First-principles data

When Gd2SbO4Br (P4/mmm) is calculated with r2SCAN+rVV10, calibrated, the ¹²¹Sb Mössbauer isomer shift is -12.01 mm/s.

We ran r2SCAN+rVV10, calibrated on Na3SbBr6 (R-3) and found that its ¹²¹Sb Mössbauer isomer shift is -9.91 mm/s.

When Sb(SO4)F (P-1) is calculated with r2SCAN+rVV10, calibrated, the ¹²¹Sb Mössbauer isomer shift is -8.21 mm/s.

When SbBr3 (Cmcm) is calculated with r2SCAN+rVV10, calibrated, the ¹²¹Sb Mössbauer isomer shift is -9.34 mm/s.

We ran r2SCAN+rVV10, calibrated on SbIO6 (R-3) (element: Sb) and found that its ¹²¹Sb Mössbauer isomer shift is 8.46 mm/s.